DFT results

compound, space group, case, method, remark, result
extra Mo atom in porous OSG (SiCOH) with CH3:Si = 2:3, -, "total cell charge +1, mean over cells of the lowest-energy site", r2SCAN, this method missed its lab check; the glass is a bond-switching model, nearest-neighbor distance of Mo 1.69 angstrom
Ta4N5, I4/m, Co interstitial, optB86b-vdW on r2SCAN geometries, not checked against measurements, Co defect formation energy (reference: elemental bulk Co) 2.09 eV
alpha-Al2O3, R-3c, "Se incorporated on the O sublattice, total magnetic moment 0 μB for q = +4 and 1 μB for q = +3", r2SCAN, "it has rearranged away from the named sites; one charge is never the lowest (negative U); an unsure charge correction; such barriers missed their lab check, and real ones can be far lower", "Marcus activation energy for electron capture by the defect in charge state +4 1.03 eV; classical barrier to hole trapping by the defect in charge state +3, from configuration-coordinate curves 0.02 eV; non-radiative hole-capture barrier by Marcus theory, starting from charge state +3 0.01 eV"
V_O near the a-ZrO2/a-Al2O3 interface, -, "5.4 Å into the amorphous ZrO2 from interface 1, total charge +1, reaction: H in the O vacancy → the vacancy + H on a nearby anion", r2SCAN + harmonic transition-state theory, one path at one site in one model; only H's modes are counted; no tunnelling; not checked against measurements, hydrogen/deuterium rate ratio of the forward reaction at 125 °C 1.6; hydrogen/deuterium rate ratio of the forward reaction at 400 °C 1.5
formation of cyclo[C(CH)CHCHCHCH]* and H* from cyclo[C(CH2)CHCHCHCH]* on the Si termination of PtSi(011) (lattice constants b < a < c), -, -, rev-vdW-DF2, this method missed its lab check, E_a from the adsorbed reactant 2.01 eV; apparent activation energy relative to the gas-phase reactant -0.80 eV
amorphous InGaZnO4 (cooled at 270 K/ps), -, "O atom (bonded to 2 Ga and 1 Zn; 1.57 Å from the defect) at interstitial H (charge -1; as a hydroxyl; nearest metals Ga at 2.3 Å, Ga at 2.6 Å, In at 2.9 Å, Ga at 2.9 Å and Zn at 3.0 Å)", r2SCAN, "such values missed their lab check; a learned potential made the glass; metals trap two of the electrons, and in HSE06 such forms are almost never as stable as charge +1; includes a lasting rearrangement of the glass", ¹⁷O quadrupolar coupling constant C_Q -2.35 MHz; η_Q 0.38
gas-phase reaction VH4 → VH3 + H, -, -, a collision-limit estimate on PBE0-D3(BJ), not checked against measurements, "upper-bound log10 k(p→∞) at 200 °C, with k in s⁻¹ -0.8; upper-bound log10 k(p→∞) at 300 °C, with k in s⁻¹ 2.2; upper-bound log10 k(p→∞) at 400 °C, with k in s⁻¹ 4.3"
an isolated pair of neutral Cr and Nb atoms, -, lowest electronic state found, scalar-relativistic r2SCAN, -, gap from the lowest to the next electron configuration found with the atoms 0.4 Å apart 0.02 eV; gap from the lowest to the next electron configuration found with the atoms 0.5 Å apart 0.89 eV; gap from the lowest to the next electron configuration found with the atoms 0.6 Å apart 0.06 eV; gap from the lowest to the next electron configuration found with the atoms 1.6 Å apart 0.40 eV; gap from the lowest to the next electron configuration found with the atoms 1.8 Å apart 0.24 eV; gap from the lowest to the next electron configuration found with the atoms 2 Å apart 0.61 eV
the reaction SiHOC(CH3)(CHC(CH3)(O))* → SiOC(CH3)(CHC(CH3)(O))* + H* on Ru(0001), -, -, RPBE//rev-vdW-DF2, -, E_a from the adsorbed reactant 0.28 eV
c-In2O3, -, Au interstitial, DD-RSH-CAM, a lower state may be missing; a further charge may be stable; this method missed its lab check, minimum stable charge state 0.00 e
gas-phase dissociation Co(allyl)(CO)2⁻ → Co(allyl)(CO)⁻ + CO, -, -, ωB97M-V//ωB97X-D3(BJ), not checked against measurements; the double hybrid and the other functionals disagree, dissociation energy at 0 K 1.15 eV
amorphous indium-zinc oxide (1:2 In:Zn), -, "Zn atom (neighbours O at 1.91, 1.92 and 1.96 Å; H at 1.78 Å; nearest metal In at 2.97 Å; 1.78 Å from the defect) at an O vacancy holding two H (charge 0; as two H on metals; the missing O was bonded to 2 In and 2 Zn; nearest metals Zn at 1.9 Å, In at 2.1 Å, In at 2.2 Å, Zn at 3.0 Å and Zn at 3.3 Å)", r2SCAN, not checked against measurements; a learned potential made the glass; with the core hole its sign may differ, initial-state zinc 1s core-electron binding energy minus its mean value in the film without defects 0.55 eV; change in the atom's initial-state Zn 1s binding energy on introducing the defect 0.59 eV
amorphous In-Ga-Zn-O (In:Ga:Zn = 1:1:2), -, "O atom (neighbours Zn at 1.98 Å (which has 4 O), Zn at 2.01 Å (4 O), Zn at 2.12 Å (4 O), In at 2.25 Å (5 O); 2.31 Å from the defect) at interstitial H (charge 0; as H on metal; nearest metals Zn at 1.8 Å, Zn at 2.4 Å, Zn at 2.4 Å, Zn at 2.7 Å and Zn at 3.1 Å)", r2SCAN, a learned potential made the glass; this form is never the stable one in HSE06, ¹⁷O a_iso -47.0 MHz; smallest-magnitude principal value of the ¹⁷O hyperfine tensor -23.0 MHz; principal ¹⁷O hyperfine coupling constant of intermediate magnitude -23.0 MHz; principal ¹⁷O hyperfine coupling constant of largest magnitude -95.0 MHz
cyclo[C(CHCH3)CHCHCHCH]* → cyclo[C(CHCH2)CHCHCHCH]* + H* on Rh(211), -, -, rev-vdW-DF2, -, "stretched C-H bond length in the TS geometry (bond breaking) 1.37 angstrom; absolute value of the transition-state imaginary frequency, frozen slab 441 cm-1; Bader charge on the adsorbate in the transition state (net) -0.21 e; ZPE(TS) − ZPE(reactant state) -0.13 eV"
amorphous In-Ga-Zn oxide (In:Ga:Zn = 1:1:4), -, "O atom (bonded to 2 In, 1 Ga and 1 Zn; 2.91 Å from the defect) at interstitial H (charge -1; as H on metal; nearest metals In at 1.8 Å, Ga at 2.4 Å, Zn at 2.6 Å, Zn at 2.7 Å and Ga at 3.3 Å)", r2SCAN, such values missed their lab check; a learned potential made the glass; usually not the lowest form at this charge, ¹⁷O quadrupolar coupling constant C_Q -2.88 MHz; η_Q 0.57
"MoCl4 adsorbate on Mo3Si(110), Si-terminated", -, -, detailed balance with unit sticking on r2SCAN+rVV10//rev-vdW-DF2, the same calculation in rev-vdW-DF2 missed its lab check on binding energies, base-10 logarithm of the desorption rate constant in s⁻¹ at 200 °C -12.2; base-10 logarithm of the desorption rate constant in s⁻¹ at 300 °C -6.9; base-10 logarithm of the desorption rate constant in s⁻¹ at 400 °C -3.2
extra Sr atom in fluorosilicate glass (SiOF) with 7% F, -, Fermi energy at midgap, r2SCAN+rVV10 on r2SCAN geometries, not checked against measurements; the glass is a bond-switching model, charge state with the lowest formation energy 2 e
Ti(N(CH3)2)2Cl2* + Al(C2H5)2* → Ti(N(CH3)2)2Cl* + Al(C2H5)2Cl* on the Al-terminated Al3Ti(110) surface, -, -, optB88-vdW//rev-vdW-DF2, this method puts whole depositions too far uphill, "surface reaction energy ΔE, each adsorbate in its own cell 0.12 eV"
SiO2(101) surface in the α-cristobalite phase with a silanol number of 4.9 OH/nm² (single silanols), -, "etch step (*O)2SiF2 + COF2(g) → (*O)SiF3 + *OCOF (COF2 breaking the Si-O back bond; once the site has reacted with 1 HF), 1.63 nm² surface cell", HSE06-D3(BJ)//r2SCAN+rVV10, r2SCAN+rVV10 missed its lab check on barriers, activation barrier relative to the adsorbed reactants 2.24 eV; TS energy relative to isolated reactants 1.83 eV; E_a (reverse) 1.94 eV
amorphous In-Ga-Zn oxide (In:Ga:Zn = 5:1:6), -, "In atom (bonded to 6 O at 2.11 to 2.29 Å), defect-free, quenched sample 2", HSE06 on r2SCAN geometries, "such values missed their lab check, which had only other elements; a learned potential made the glass", ¹¹⁵In C_Q -116 MHz
heterobilayer with PtS2 on top of polar CuInP2S6, -, "√3×√3-on-1×1 heterostructure, rotation angle θ = 30°, misfit strain in the polar layer, which is polarized away from the PtS2 on its Cu-free side", HSE06-D3(BJ) on r2SCAN+rVV10 geometries, not checked against measurements, ΔV (vacuum above minus vacuum below) -0.626 V
AlN(10-10) surface with each top-layer Al capped by one NH2 and each top-layer N by one H, -, "band of the N-H stretch of hydrogen-bonded NH bonded to three Al (one mode per cell) at the reacting site after the step N-H* + Hf(NEtMe)4 → N-Hf(NEtMe)3* + HNEtMe, cell area 0.9 nm²", r2SCAN+rVV10, the product may have lower forms, average length of the bonds undergoing the stretching vibration 1.034 angstrom; d_HB(H···N) 2.10 angstrom
dissociative electron capture by gaseous CH3CF2 to form the CF2⁻ anion and neutral CH3, -, "parent molecule: 1,1-difluoroethyl radical", B2GP-PLYP-D3(BJ)//ωB97X-D3(BJ), not checked against measurements, thermochemical threshold at 0 K 2.36 eV
"freestanding (001)-oriented ZrO2 thin film 6 cation layers thick, cut from the ferroelectric orthorhombic Pca2_1 phase", -, "polarization axis c, +1.5% applied biaxial strain, adsorbate-free, faces identified by their as-cleaved polarity", one-shot HSE06 on r2SCAN+rVV10 orbitals and geometries, not checked against measurements, energy of the bulk counterpart under the same strain above the strain-free bulk P21/c phase 86.5 meV per cation
gas-phase reaction Pb(OH)4 → Pb(OH)3 + OH, -, -, CCSD(T)//PBE0-D3(BJ), not checked against measurements, bond dissociation enthalpy (BDE) at 298 K 253.0 kJ mol⁻¹
interstitial O2 molecule in a-InZnO with In:Zn = 2:1, -, "charge -2, as a peroxide ion, with O bonded to In at 2.26 Å, In at 2.35 Å, and O bonded to Zn at 2.10 Å, In at 2.32 Å, In at 2.35 Å", r2SCAN, a learned potential made the glass, oxygen–oxygen bond length 1.478 angstrom; highest harmonic wavenumber of the defect with the host atoms frozen 837 cm-1; mean QTAIM charge of those O atoms -0.71 e
"loss of one O atom from adsorbed OSiO to the Ni/Si-terminated NiSi(111) surface, leaving SiO* and O*", -, -, rev-vdW-DF2, "this method missed its lab check; the barrier may be too low, as DFT didn't follow the whole path", E_a from the adsorbed reactant 0.41 eV
Ni3Si, Pm-3m, "bound O–vacancy pair, with the vacancy on the Ni site,, O coordinated by 1 Si and 2 Ni, vacancy formation energy included, O referenced to O2 gas and removed Ni to elemental Ni", r2SCAN+rVV10 on rescaled r2SCAN geometries, not checked against measurements, solution energy E_sol excluding zero-point energy 1.11 eV; solution energy E_sol with r²SCAN ZPE 1.14 eV
a-Si3N4 with 4.3 NH2/nm² and 4.3 NH/nm², -, "reaction N-H* + RuCp2 → N-Ru(C5H5)* + CpH (RuCp2 = bis(cyclopentadienyl)ruthenium) at a full inhibitor layer of acetic acid (bound by AcOH + NH2* → C2H3O2* + NH3; 4.3 per nm²), 1.16 nm² supercell, gas pressure 10 Pa", transition-state theory on ωB97M-V//r2SCAN+rVV10, not checked against measurements; its edge-sharing tetrahedra may be unusually reactive; one patch of a glass that a learned potential made; the slab has a lower form; with estimated vibrations, "log10(r_net / s⁻¹) per site at 150 °C, competing reactions neglected -32.9; log10(r_net / s⁻¹) per site at 250 °C, competing reactions neglected -26.8; log10(r_net / s⁻¹) per site at 350 °C, competing reactions neglected -22.5"
gas-phase reaction TiEt → Ti + Et, -, -, ωB97M(2)//PBE0-D3(BJ), a ground state's spin is unsure, bond dissociation enthalpy (BDE) at 298 K 178.8 kJ mol⁻¹
Zr, P63/mmc, "prismatic ⟨a⟩ edge dislocation, Burgers vector 1/3⟨11-20⟩, line along [0001], glide plane (1-100), dipole array with cores 25 Å apart", PBEsol, not checked against measurements, minimum Voronoi atomic volume deviation from the bulk value in the core region -4.2 %; maximum change in atomic Voronoi volume relative to bulk at the dislocation core 9.0 %; distance over which the edge component of the slip rises from 25% to 75% of its total 12.5 angstrom
otherwise Cl-covered Si(001)-2×1, -, "reaction H2Se(g) → SeH* + H* (dissociative adsorption) at the two atoms of one dimer (bare Si and bare Si), 2.36 nm² cell", rev-vdW-DF2//r2SCAN+rVV10, r2SCAN+rVV10 missed its lab check on barriers, activation barrier relative to the adsorbed state 0.16 eV; E_TS relative to separated reactants -1.02 eV; energy barrier of the reverse step 1.65 eV